Simulation summary

crystal	symmetry	case	functional	remark	result	experiment
Zr5CN4	I4/mmm	(110) surface, 4.6 Å film	PBE	-	electronic density of states near the Fermi level (within about 0.2 eV) 0.503 states/eV per atom	-
1T-SnSe2	P-3m1	sheet, 5 layers	HSE06@PBE	-	calculated energy gap 1.08 eV	bulk SnSe2 (P-3m1): band gap 1.0 eV
Ta3NbN4	C2	-	rSCAN	-	NbN–TaN mixing energy (I41md endmembers as reference) -1.982 meV per atom	-
HfGeO4	Cmmm	(100) surface, 12.9 Å film	SCAN	doubtful: it includes the strain energy of another functional's geometry	surface energy γ 1.10 J/m^2	-
AgGaSeS	I212121	-	PBEsol	doubtful	one-third of the trace of the high-frequency dielectric tensor 8.899; isotropically averaged refractive index n(λ → ∞) 2.983	-
cassiterite (SnO2)	-	-	LDA	doubtful: it includes the strain energy of another functional's geometry	E_form -1.86 eV per atom	formation enthalpy -581 kJ/mol (cassiterite, 298 K)
AlN	F-43m	(110) surface, 9.2 Å film	r2SCAN	-	valence band maximum below the vacuum level 5.83 eV	AlN (P63mc): ionisation energy 9.5 eV (air-exposed epitaxial film, unchanged after sputter and anneal, synchrotron ARUPS)
ZnNiTe2(10-10) surface	P-3m1	slab thickness = 7.3 Å	PBE	-	WF 4.68 eV	-